Simulation summary

compound  case  theory  remark  activation barrier from the adsorbed state [eV]  E_TS relative to the separated reactants [eV]  ΔE_r for forming the adsorbed products from the non-interacting reactants [eV]
methylated amorphous SiO2 (a model of SiOCH), with 2.8 Si-CH3 and 1.4 OH per nm², carrying the product of O-H* + Mo(MeCp)(CO)2(NO) → O-Mo(CO)2(NO)* + MeCpH  reaction Mo(CO)2(NO)* + H2 → MoH(CO)2(NO)* + H* (with that H on an atom that held the fragment), in-plane cell area 1.45 nm²  rev-vdW-DF2//r2SCAN+rVV10  not checked against measurements; one patch of a glass that a learned potential made; the slab may have a lower form  0.94  0.93  0.79